First-principles data

At the DD-RSH-CAM level, interstitial H in PrInO3 (space group Pnma) (remark: 4f levels left out) shows a transition level above valence band (+1/-1) of 4.61 eV and a transition level below conduction band (+1/-1) of 0.64 eV.